Simulation summary

compound; space group; system; functional; remark; result
Si(100)-(2×1), with one H on each dimer atom; -; "etch step F2(g) → F (on a further Si) + F (on the site's own Sn and its neighbour Si), with the surface's Sn-Si parted (the first reaction of F2 near the Sn-Si back bond of (*Si)2(*SiH)SnH; Sn in place of the reacting Si atom), 1.18 nm² cell"; rev-vdW-DF2//r2SCAN+rVV10; not checked against measurements; reaction energy from separated reactants to product -5.89 eV
rhombohedral ZnInGaO4 (IGZO); R3m; B_Ga defect, ordered model, neutral; HSE06; its small supercell probably lowers the symmetry; "shortest B–O interatomic distance 1.49 Å; spring constant for stretching between boron and the closest oxygen atom 8.8 eV/Å²; d(B–O) for the 2nd–3rd nearest O atoms 1.55 Å; bond-stretching force constant between boron and each of its 2nd to 3rd closest oxygen atoms 2.5 eV/Å²; d(B–O) for the 4th nearest O atom 1.56 Å; B–O stretching force constant for the 4th nearest O atom 1.9 eV/Å²"
gas-phase reaction BiMe2(CF3) → BiMe2 + CF3; -; -; PBE0-D3(BJ); not checked against measurements; "ΔH_diss(298 K) of the bond 211.9 kJ/mol; reaction entropy at 298 K and 1 bar 171 J/(mol K)"
non-crystalline SiO2 bearing 4.1 fluorine atoms per nm²; -; etch step (*O)2SiF2 + H2O(g) → (*O)SiF2(OH) + *OH (H2O breaking the Si-O back bond), at the Si that starts bonded to F at 1.56, F at 1.58, O at 1.60 and O at 1.61 Å, whose 1.61 Å bond breaks, 1.45 nm² cell; transition-state theory on RPBE//r2SCAN+rVV10; "r2SCAN+rVV10 missed its lab check on barriers; one patch of a glass that a learned potential made; one site of one small amorphous model; the surface is metastable, as it has a lower form"; "base-10 logarithm of the reaction rate in s⁻¹ per unoccupied site, starting from the gaseous reactant at 1 Torr and 25 °C -17.6; base-10 logarithm of the reaction rate in s⁻¹ per unoccupied site, starting from the gaseous reactant at 1 Torr and 250 °C -9.1; base-10 logarithm of the reaction rate in s⁻¹ per unoccupied site, starting from the gaseous reactant at 1 Torr and 600 °C -4.4"
reaction Ru(acac)3(g) + 3/2 Si2H6(g) → Ru(s) + 3 SiH3OC(CH3)(CHC(CH3)(O))(g); -; acac: acetylacetonate; optB88-vdW//rev-vdW-DF2; this method missed its lab check, putting depositions too far uphill; "ΔE_elec of reaction -1.62 eV; free energy change of the reaction at 200 °C, 1 bar of each gas -2.07 eV; free energy change of the reaction at 300 °C, 1 bar of each gas -2.17 eV; free energy change of the reaction at 400 °C, 1 bar of each gas -2.27 eV"
isolated slab with 8 metal-atom layers built from bulk Fm-3m HfO2 in the (110) orientation; -; bare; LDA on r2SCAN+rVV10 geometries; not checked against measurements; polymorph energy of the bulk from which the slab was cut, measured from the monoclinic (P21/c) bulk 166.0 meV per cation
AlMe3 adsorbed on GaN(0001), with H on three in four of the top Ga atoms; -; coverage 0.95 per nm², intact; RPBE-D3//r2SCAN+rVV10; "not checked against measurements; the slab has an unscreened polarization field; counts from the monomer, though the vapour can be largely dimers; a bond of the surface opens"; energy of adsorption, negative when adsorption is favorable -1.21 eV
Ge-H bond cleavage in Ge(SiH3)2(OH)-H (a cluster model of SiGe) by F⁻ in aqueous solution; -; 3 further explicit waters, etchant at 1 mol/L, associative path; ωB97M-V/SMD//B3LYP-D4; "this method missed its lab check; no saddle was found, so a constrained structure stands in for it"; Gibbs energy of activation Δ‡G for TS1 measured from the isolated reactants (formation of the Ge-F bond, 25 °C) 63.1 kJ/mol
the gas-phase dissociative ionization e⁻ + SiFBr2I → SiFBr2 + I⁺ + 2 e⁻; -; -; PBE0-D3(BJ)//ωB97X-D3(BJ); not checked against measurements; thermochemical threshold at 0 K 13.43 eV
SiPh(OMe)3 adsorbed on TiN(111), with a full layer of O in the places of the next N; -; coverage 0.68 per nm², intact; vdW-DF2; "an idealized termination; a bond of the surface opens"; closest bonding distance of adsorbate O to surface Ti 2.23 Å
gas-phase reaction AlH(N(CH3)2)2 → AlH2(N(CH3)2) + CH3NCH2; -; -; RPBE//PBE0-D3(BJ); the same calculation in ωB97M-V missed its lab check on main-group barriers; ΔH‡(298 K), single step 158.6 kJ/mol
single gas-phase pair of neutral Mg and Rb atoms; -; lowest electronic state found, relative to the separate atoms; scalar-relativistic MP2; not checked against measurements; "potential energy of interaction with the atoms 2.2 Å apart 3.331 eV; potential energy of interaction with the atoms 2.4 Å apart 2.210 eV; potential energy of interaction with the atoms 2.6 Å apart 1.439 eV; potential energy of interaction with the atoms 2.8 Å apart 0.905 eV; potential energy of interaction with the atoms 3 Å apart 0.545 eV; potential energy of interaction with the atoms 3.25 Å apart 0.268 eV"
a single Ir adatom on bare AlN(10-10); -; -; transition-state theory on PBEsol with r2SCAN+rVV10's prefactor; "the same calculation in r2SCAN+rVV10 missed its lab check on barriers; assumes that the spin changes freely along the path"; "adatom hop rate per path along the second-easiest diffusion direction at 25 °C 2.6e-19 s⁻¹; adatom hop rate per path along the second-easiest diffusion direction at 100 °C 4.9e-13 s⁻¹; adatom hop rate per path along the second-easiest diffusion direction at 250 °C 6.8e-06 s⁻¹; adatom hop rate per path along the second-easiest diffusion direction at 400 °C 0.062 s⁻¹"
lutetium-doped AlN, hexagonal BN-like polymorph with planarity enforced, 16.7% cation-site doping; -; clamped to the wurtzite phase's (0001) plane at -2% biaxial strain, one quasi-random Al40Lu8N48 cell; PBEsol; the same calculation in HSE06 missed its lab check; theoretical bandgap energy (counting any defect levels) 2.25 eV
clean RuAl(110); -; "surface Ru atom (bonded to 6 Al and 4 Ru, and to Cl and Al of the adsorbate; 0.1 Å above the adsorbate-free surface's top heavy atom) beside reacted AlMeCl2 (split into CH3AlCl (on Ru) and Cl (on Al and Ru)), coverage 1.00 per nm²"; r2SCAN on r2SCAN+rVV10 geometries; other products may be lower; "initial-state Bader charge of Ru (no core hole) -1.69 e; Bader charge on Ru in the core-hole state, including the charge of the hole -1.50 e"
adsorbed Cu atom on fcc-Cu(331); -; ideal cut; PBEsol + transition-state theory with r2SCAN vibrations; the same calculation in r2SCAN missed its lab check; "log10 of the surface-defect hopping diffusivity in cm²/s at 300 °C, transverse to [-110] -8.2; log10 of the surface diffusivity δD_s perpendicular to [-110] in cm³/s at 100 °C -24.7; log10 of the surface diffusivity δD_s perpendicular to [-110] in cm³/s at 300 °C -19.0; log10 of the surface diffusivity δD_s perpendicular to [-110] in cm³/s at 400 °C -17.5"